{"compound": "α-cristobalite SiO2(101) with a surface NH2 density of 4.9 nm⁻²", "system": "etch step (*O)SiF3 + HF(g) + HF(g) → *OH + HF(g) + SiF4(g) (HF breaking the last Si-O back bond, with a second HF as the proton's relay; once the site has reacted with 2 HF), computational cell spanning 1.63 nm² in the surface plane", "method": "r2SCAN+rVV10", "remark": "not checked against measurements; a proton is already shared or passed in the adsorbed state; other bonds change too; the surface is metastable, as it has a lower form", "E_coads (both molecules before reaction, negative when bound) [eV]": -1.71}